[r²SCAN+rVV10] pristine Cu(110) surface, reaction SiH4 → SiH3* + H* (dissociative adsorption), in-plane supercell area 1.08 nm²: ZPE(TS) − ZPE(adsorbed state) = -0.04 eV, change in the transition-state energy on including ZPE, versus separated reactants = -0.04 eV, zero-point vibrational contribution to ΔE_ads in the pre-reaction state = 0.00 eV, zero-point vibrational contribution to the energy of reaction, with the separated reactants as the zero of energy and the product as the final state = -0.02 eV
[r²SCAN+rVV10] AlSb (110) surface, otherwise clean, reaction AsH3(g) + CH3* → AsH2* + CH4(g) (exchange with a surface group; the molecule's H atom bonds to the surface group's C atom, and the rest of the molecule stays on the surface) at a surface Al atom, H on an adjacent Sb, 1.61 nm² surface cell: ZPE(TS) − ZPE(adsorbed state) = -0.06 eV, change in the transition-state energy on including ZPE, versus separated reactants = 0.00 eV, zero-point vibrational contribution to ΔE_ads in the pre-reaction state = 0.06 eV, change in zero-point energy from the separated reactants to the separated products = 0.08 eV
[r²SCAN+rVV10] Si0.5Ge0.5(100), with OH on each dimer's Si and H on its Ge, on alternate sides of the row, etch step (*GeH)(*Si)2Si(OH) + H2O(g) → (*Si)2Si(OH)2 + *GeH2 (H2O breaking the Si-Ge dimer bond), at a site where one Si atom starts bonded to O at 1.66, Si at 2.35, Si at 2.37, Ge at 2.47 Å, 1.22 nm² cell (remark: one random arrangement of the alloy): ΔE_ZPE for the barrier measured from the adsorbed state = -0.02 eV, difference in zero-point vibrational energy between the transition state and the separated reactants = 0.07 eV, change in zero-point energy on adsorption, before reaction = 0.08 eV, difference in zero-point vibrational energy between the product and the separated reactants = 0.00 eV
[r²SCAN+rVV10] hydroxylated w-ZnO(10-10) (3.0 terminal OH, 3.0 bridging OH and 3.0 H2O per nm²), reaction O-H* + GaMe3 → O-GaMe2* + CH4 (first ligand exchange), in-plane supercell area 1.34 nm²: ZPE(TS) − ZPE(adsorbed state) = -0.10 eV, change in the transition-state energy on including ZPE, versus separated reactants = -0.04 eV, zero-point vibrational contribution to ΔE_ads in the pre-reaction state = 0.06 eV, change in zero-point energy from the separated reactants to the separated products = 0.01 eV
[r²SCAN+rVV10] α-Al2O3(0001), hydroxylated, 15.3 bridging OH groups/nm², reaction O-AlEt2* + O3 → O-AlEt(CH2CH2-OOOH)* (oxidant's insertion; following O-H* + AlEt3 → O-AlEt2* + C2H6; the grafted Al is bonded to one O and one OH of the surface), in-plane supercell area 1.37 nm² (remark: its electronic state is in doubt): ZPE(TS) − ZPE(adsorbed state) = -0.13 eV, zero-point vibrational contribution to ΔE_ads in the pre-reaction state = 0.02 eV
[r²SCAN+rVV10] (0001) surface of β-Si3N4 terminated by NH2 (6.0 nm⁻²) and NH (6.0 nm⁻²), etch step (*N)2(*NH)Si(SH) + HF(g) + H2O(g) → (*N)2(*NH)SiF + H2O(g) + H2S(g) (HF replacing SH, with H2O as the proton's relay), A_cell = 1.50 nm²: zero-point vibrational energy (ZPVE) correction to the barrier height from the adsorbed state = -0.01 eV, ZPE contribution to E_coads of both molecules before reaction = 0.16 eV
[r²SCAN+rVV10] a-HfF4, ligand transfer F* + Al(C2H5)3 → C2H5* + AlF(C2H5)2, which hands C2H5 to a top Hf atom (originally bonded to 6 F), 1.39 nm² slab cell (remark: one site of one small amorphous model): ΔE_ZPE for the barrier measured from the adsorbed state = -0.02 eV, difference in zero-point vibrational energy between the transition state and the separated reactants = 0.00 eV, change in zero-point energy on adsorption, before reaction = 0.02 eV, ΔE_ZPE for the reaction, from isolated reactants to isolated products = -0.02 eV
[r²SCAN+rVV10] a-InGaZnO4 (6.9 OH/nm²), reaction OH* + MeOH → OMe* + H2O (surface group's replacement), A_cell = 1.16 nm² (remark: one patch of a glass that a learned potential made): ZPE contribution to E_a (from the adsorbed state) = -0.04 eV, vibrational zero-point contribution to the saddle-point energy relative to the reactants at infinite separation = 0.02 eV, ΔZPE_ads (pre-reaction state) = 0.06 eV, ZPE(separated products) − ZPE(separated reactants) = -0.05 eV
[r²SCAN+rVV10] 2×2 Al adatom structure of clean AlN(000-1), reaction N2H4(g) → N2H3* + H* (dissociative adsorption; N2H3 goes to the Al adatom and H to the N rest atom) at an adatom and the nearest rest atom (bare Al and bare N), in-plane supercell area 1.00 nm²: ZPE(TS) − ZPE(adsorbed state) = -0.16 eV, change in the transition-state energy on including ZPE, versus separated reactants = -0.06 eV, zero-point vibrational contribution to ΔE_ads in the pre-reaction state = 0.09 eV, zero-point vibrational contribution to the energy of reaction, with the separated reactants as the zero of energy and the product as the final state = 0.02 eV
[r²SCAN+rVV10] otherwise clean GaP(110), reaction AsH3(g) + CH3* → AsH2* + CH4(g) (exchange with a surface group; the molecule's H atom bonds to the surface group's C atom, and the rest of the molecule stays on the surface) at a surface Ga atom, a neighbouring P bears H, 1.25 nm² cell: ZPE contribution to E_a (from the adsorbed state) = -0.07 eV, vibrational zero-point contribution to the saddle-point energy relative to the reactants at infinite separation = -0.01 eV, ΔZPE_ads (pre-reaction state) = 0.06 eV, ZPE(separated products) − ZPE(separated reactants) = 0.07 eV
[r²SCAN+rVV10] 2×2 In adatom structure of clean InN(0001), reaction HCl(g) → Cl* + H* (dissociative adsorption; Cl goes to the In adatom and H to the In rest atom) at an adatom and the nearest rest atom (bare In and bare In), in-plane supercell area 1.30 nm² (remark: the path was followed in a higher electronic state; the surface has already gained unpaired spins): ZPE(TS) − ZPE(adsorbed state) = -0.05 eV, zero-point vibrational contribution to ΔE_ads in the pre-reaction state = 0.01 eV
[r²SCAN+rVV10] Pd(111) with 3.8 Br/nm² on the terrace, etch step *PdBr + *Br → PdBr2(g) (the Pd is an adatom, and takes Br from the terrace), 1.05 nm² slab cell (remark: r2SCAN+rVV10's magnetism here may be an artefact; the saddle may be that of another motion): zero-point energy correction to the barrier height = 0.00 eV